{"compound": "CaMgPb", "space_group": "Pnma", "system": "structure optimized with r2SCAN, axes chosen so that c > a > b", "method": "LAK", "remark": "its Fermi surface is small, so slight doping could change this greatly", "areal ballistic conductance for transport normal to the (111) plane [×10¹⁵ S/m²]": 0.0459}
{"compound": "amorphous Ga-Zn oxide (Ga:Zn = 1:5)", "system": "O atom (bonded to 4 Zn; 3.04 Å from the defect) at interstitial H (charge +1; as a hydroxyl; nearest metals Zn at 2.4 Å, Zn at 2.6 Å, Zn at 2.6 Å, Zn at 2.6 Å and Zn at 2.7 Å)", "method": "r²SCAN", "remark": "not checked against measurements; a learned potential made the glass; without the cell's charged background, about 0.2 eV higher per unit of positive charge; with the core hole its sign may differ", "ΔE_B(O 1s, initial state) with respect to the pristine-film O average [eV]": 0.62, "O 1s BE shift (initial state only, same atom, defective minus pristine) [eV]": 0.21}
{"compound": "Th3P4-type Hf3N4", "method": "r²SCAN+rVV10//rev-vdW-DF2", "remark": "not checked against measurements", "heat of formation at 298 K from solid hafnium and N2 gas at 1 bar, with harmonic phonons [eV atom⁻¹]": -1.881}
{"compound": "amorphous SiO2 with a surface OH density of 4.1 nm⁻²", "system": "band of the antisymmetric C-H stretch of CH3 bonded to Si (2 modes per cell) at the reacting site after the step O-H* + SiMe2(NMe2)2 → O-SiMe(NMe2)2* + CH4, computational cell 1.5 nm² in area", "method": "rev-vdW-DF2", "remark": "one small patch, and a learned potential made the glass; the product may have lower forms", "⟨d⟩ of the stretching bonds [Å]": 1.102}
{"compound": "InGaZnO4 in the amorphous phase", "system": "Ga atom (bonded to 4 O; 3.08 Å from the defect) at an O vacancy holding one H (charge -1; as H on metal; the missing O was bonded to 2 Ga and 1 Zn; nearest metals Ga at 1.9 Å, Zn at 2.1 Å, Ga at 2.7 Å, Ga at 3.1 Å and Zn at 3.4 Å)", "method": "HSE06 on r²SCAN geometries", "remark": "such values missed their lab check; a learned potential made the glass; it may ionize in a larger cell; metals trap two of the electrons, and in HSE06 such forms are almost never as stable as charge +1", "NQCC C_Q for Ga-71 [MHz]": -14.4}
{"compound": "gaseous Mg(NCO)2", "method": "PBE0-D3(BJ)", "Mg-L bond length (L bound through N) [Å]": 1.861, "intrinsic atomic orbital charge on the central Mg [e]": 1.69, "Bader charge of the central Mg atom [e]": 1.76}
{"compound": "C15 Laves phase BaPd2", "space_group": "Fd-3m", "method": "r²SCAN", "cell length a [Å]": 8.013, "measured": "a = 7.953 Å (C15 Cu2Mg type)"}
{"compound": "the reaction CH3C(C)C(C)CHCHCC* + O* → CH2C(C)C(C)CHCHCC* + OH* on Ru(0001)", "method": "harmonic transition-state theory on optB88-vdW//rev-vdW-DF2", "remark": "the same calculation in rev-vdW-DF2 missed its lab check on barriers", "log10 of the site-normalized forward rate constant in s⁻¹ at unit coverages, 200 °C": -0.5, "log10 of the site-normalized forward rate constant in s⁻¹ at unit coverages, 300 °C": 1.8, "log10 of the site-normalized forward rate constant in s⁻¹ at unit coverages, 400 °C": 3.4, "log₁₀(k_−1/s⁻¹), reverse step, per site with θ = 1 for each reacting adsorbate, T = 300 °C": 7.7}
{"compound": "Al", "space_group": "Fm-3m", "system": "Au on Al's site at the top of the slip by 1/6[11-2] on (111)", "method": "PBEsol on r²SCAN geometries", "remark": "not checked against measurements", "ΔE_seg (site adjacent to the fault plane, nearest position, negative = segregation favored) [eV]": -0.032}
{"compound": "CSi", "space_group": "P63mc", "system": "He interstitial at the (4,4) quadruple Shockley stacking fault on the (0001) plane, 4H, Zhdanov sequence running toward the Si face, q = 0, with respect to the defect's lowest-energy site in the bulk", "method": "r²SCAN (VASP)", "remark": "not checked against measurements", "site energy E_site for a position adjacent to 3 Si and 3 C, offset 0.1 Å from the middle of the fault toward the anion-polar face [eV]": -0.004, "defect site energy at a distance of 2.8 Å from the central plane of the fault in the anion-face direction (coordination: 4 Si) [eV]": 0.577, "relative defect energy ΔE at a site neighbouring 4 Si, 12.3 Å from the fault mid-plane on the cation-face side [eV]": 0.595}
{"compound": "bare RuAl(110)", "system": "C atom (bonded to O and W, and to 2 Ru and Al of the surface; one of 3 alike) of intact adsorbed W(CO)6, coverage 1.00 per nm²", "method": "r²SCAN ΔSCF on r²SCAN+rVV10 geometries", "remark": "its lab check passed, but had no case like this; at best metastable, as a reacted form is lower", "C 1s core-electron binding energy (CEBE) from E_F on a scale anchored to one measured line [eV]": 285.37}
{"compound": "AuLu2", "space_group": "Pnma", "system": "structure optimized with r2SCAN, axes chosen so that c > a > b", "method": "LAK + Boltzmann transport with a constant mean free path", "remark": "not checked against measurements", "transverse Lorentz-force magnetoresistance Δρ/ρ (mean over three axes, B × MFP = 100 T nm) [%]": 3.3, "transverse Lorentz-force magnetoresistance Δρ/ρ (mean over three axes, B × MFP = 1000 T nm) [%]": 73, "orbital contribution to the longitudinal magnetoresistance at Bλ = 100 T nm, averaged over x, y and z [%]": 1.6, "orbital contribution to the longitudinal magnetoresistance at Bλ = 1000 T nm, averaged over x, y and z [%]": 26}
{"compound": "electron-impact dissociative attachment of AsOCl2 gas forming AsOCl and Cl⁻", "method": "r²SCAN-D4//ωB97X-D3(BJ)", "remark": "not checked against measurements", "thermochemical reaction threshold ΔE(0 K) [eV]": -2.05}
{"compound": "bare Ag(111)", "system": "ordered monolayer of the carboxylic acid C19H38O2 (R-COOH → RCOO* + ½ H2, R = octadecyl), 5.56 molecules per nm², 2 per cell", "method": "optB88-vdW on rev-vdW-DF2 geometries", "remark": "this kind of calculation missed its lab check; such changes were mostly too negative; noisy by about 0.05 eV", "ΔΦ [eV]": -0.24}
{"compound": "antipolar orthorhombic (Pbca) HfO2", "system": "clamped to the polar phase's (101) plane at +2% biaxial strain, in its own lowest orientation", "method": "HSE06 on r²SCAN+rVV10 geometries", "remark": "not checked against measurements", "computed E_g [eV]": 5.92}
{"compound": "isolated system of one neutral lanthanum atom and one neutral tungsten atom", "system": "lowest electronic state found, relative to the separated-atom limit", "method": "scalar-relativistic r²SCAN", "remark": "not checked against measurements", "interaction energy at a separation of 0.9 Å [eV]": 491.8, "interaction energy at a separation of 1 Å [eV]": 306.4}